First-principles data

Task: estimate the DFT-HSE06 result for olivine-type CaYGaO4.
Answer: theoretical E_gap 5.4 eV

Q: What does DFT-HSE06 give for orthorhombic La5Ti5O17 (space group Pnnm, No. 58)?
A: The theoretical E_gap is 0.0 eV.

Task: estimate the DFT-HSE06 result for C9H16O3 (space group P21).
Answer: theoretical E_gap 6.5 eV

Task: estimate the DFT-HSE06 result for cubic K9Fe2O7 (space group P213, No. 198).
Answer: theoretical E_gap 3.1 eV